Simulation summary

At the r2SCAN+rVV10 level, the reaction HF(g) → HF(surface, split or whole) on α-quartz SiO2(10-10) with 7.6 vicinal silanols per nm², after adsorbing 3.1 HF per nm² (1.31 nm² surface cell) (remark: not checked against measurements) shows a mean reaction energy (from zero up to this coverage) of -0.86 eV and a mean reaction energy (from 1.5 per nm² up to this coverage) of -0.87 eV.
At the rev-vdW-DF2//r2SCAN+rVV10 level, the reaction Br(g) → Br(surface) on initially unpassivated ZrN(100) with bromine adsorbed to an areal density of 1.2 atoms/nm² (0.84 nm² surface cell) (remark: not checked against measurements) shows a mean reaction energy (from zero up to this coverage) of -4.08 eV.
At the r2SCAN+rVV10 level, the reaction HF(g) → HF(surface, split or whole) on GaN(10-10) terminated by one OH per top Ga and one H per top N, loaded with 1.0 HF/nm² (0.99 nm² surface cell) (remark: not checked against measurements; a rebuilt layer, which a real surface needn't reach) shows a mean reaction energy (from zero up to this coverage) of -1.21 eV.
According to r2SCAN+rVV10, the reaction HF(g) → HF(surface, split or whole) on non-crystalline Si2N2O with surface densities of 1.7 NH2, 3.4 OH and 3.4 NH per nm², after adsorbing 6.8 HF per nm² (1.18 nm² surface cell) (remark: not checked against measurements; a rebuilt layer, which a real surface needn't reach; its edge-sharing tetrahedra may be unusually reactive; one patch of a glass that a learned potential made; the starting surface has a lower form) has a mean reaction energy (from 5.1 per nm² up to this coverage) of -1.39 eV.
At the RPBE//r2SCAN+rVV10 level, the reaction HBr(g) → HBr(surface, split or whole) on initially bare hexagonal La2O3(0001), after adsorbing 7.5 HBr per nm² (1.20 nm² cell) (remark: not checked against measurements; a rebuilt layer, which a real surface needn't reach) shows a mean reaction energy (from zero up to this coverage) of -1.58 eV and a mean reaction energy (from 5.8 per nm² up to this coverage) of -2.42 eV.
At the RPBE//r2SCAN+rVV10 level, the reaction HCl(g) → Cl(surface) + 1/2 H2(g) on initially bare Au(111), after adsorbing 6.9 Cl per nm² (0.87 nm² cell) (remark: r2SCAN+rVV10 missed its lab check; a rebuilt layer, which a real surface needn't reach) shows a mean reaction energy (from zero up to this coverage) of 0.37 eV.
According to r2SCAN+rVV10, the reaction 1/2 O2(g) → O(surface) on diamond(111), with one H on each top C atom, after adsorbing 1.1 O per nm² (0.88 nm² surface cell) (remark: this method missed its lab check on metals) has a mean reaction energy (from zero up to this coverage) of -1.65 eV.
At the RPBE//r2SCAN+rVV10 level, the reaction I(g) → I(surface) on I-covered Ru(0001) at a coverage of 11.9 I atoms/nm², starting from the clean surface (0.76 nm² surface cell) (remark: r2SCAN+rVV10 missed its lab check; a rebuilt layer, which a real surface needn't reach) shows a mean reaction energy (from zero up to this coverage) of -1.50 eV.
At the r2SCAN+rVV10 level, the reaction H(surface) + HBr(g) → Br(surface) + H2(g) on 4H-SiC(0001) with a full H monolayer on the surface Si atoms, after 12.2 nm⁻² of the H have been replaced by Br (0.98 nm² surface cell) (remark: this method missed its lab check on metals; a rebuilt layer, which a real surface needn't reach; on the hexagonally stacked one of this polytype's two terraces) shows a mean reaction energy (from zero up to this coverage) of 0.12 eV and a mean reaction energy (from 9.2 per nm² up to this coverage) of 1.47 eV.
According to r2SCAN+rVV10, the reaction OH(surface) + HBr(g) → Br(surface) + H2O(g) on AlN(10-10) whose top Al and N atoms carry one OH and one H respectively, after Br has displaced 2.2 OH per nm² (0.93 nm² surface cell) (remark: not checked against measurements; the starting surface has a lower form) has a mean reaction energy (from zero up to this coverage) of -0.14 eV and a mean reaction energy (from 1.1 per nm² up to this coverage) of -0.10 eV.
According to HSE06//r2SCAN+rVV10, the reaction 1/2 O2(g) → O(surface) on Ge(111), with one Cl on each top Ge atom, after adsorbing 7.2 O per nm² (1.25 nm² cell) (remark: r2SCAN+rVV10 missed its lab check on metals; a rebuilt layer, which a real surface needn't reach) has a mean reaction energy (from zero up to this coverage) of -2.03 eV and a mean reaction energy (from 2.4 per nm² up to this coverage) of -2.20 eV.
According to RPBE//r2SCAN+rVV10, the reaction O(g) → O(surface) on CoSi2(111) with Si–Co–Si trilayer termination and 0.9 O atoms nm⁻² adsorbed on the initially clean surface (1.10 nm² surface cell) (remark: not checked against measurements) has a mean reaction energy (from zero up to this coverage) of -5.10 eV.